Calculated properties

α-NiS in P63/mmc
functional: SCAN+rVV10
remark: doubtful
mean Fermi speed: 3.441 10⁵ m/s

Cs2Hg3Hf2S8 in P-1
functional: PBEsol
heat of formation: -0.95 eV atom⁻¹

Fe7Pd in Im-3m, no. 229
functional: HSE06
lowest zone-centre optic mode frequency (negative when imaginary): 46.37 cm-1

Ga2Al2As3Sb in Cmm2, no. 35
functional: LDA
heat of formation: -0.30 eV atom⁻¹